At the HSE06 hybrid DFT level, F in an interstitial position paired with H in an interstitial position in monoclinic HfO2 (charge +1, spin 1/2, about C1 symmetry, nucleus: O with 1 F at 2.12 Å, 3 Hf at 2.17 to 2.22 Å and 1 O at 2.23 Å, with the most spin) shows a net p spin on the atom (in its PAW sphere) of 0.611 electrons. At the HSE06 hybrid DFT level, a Ge substitutional on Si paired with an O interstitial in alpha-quartz SiO2 (charge +2, spin 1, about C1 symmetry, nucleus: O with 1 O at 1.22 Å and 1 Si at 1.93 Å, 1.22 Å from the atom with the most spin) shows a net p spin on the atom (in its PAW sphere) of 0.583 electrons. According to HSE06 hybrid DFT, a Cr substitutional on Si in beta-Si3N4 (P63/m) (charge 0, spin 1, about Cs symmetry, nucleus: N with 2 Si at 1.71 to 1.72 Å and 1 Cr at 1.84 Å, 1.84 Å from the atom with the most spin, mean of 2 alike) has a net p spin on the atom (in its PAW sphere) of -0.002 electrons. According to HSE06 hybrid DFT, Si on Al's site next to a vacancy of O in α-Al2O3 (R-3c) (charge 0, spin 1/2, about C1 symmetry, nucleus: O with 4 Al at 1.83 to 2.02 Å, 4.35 Å from the atom with the most spin) (remark: this charge is never the stable one) has a net p spin on the atom (in its PAW sphere) of 0.035 electrons.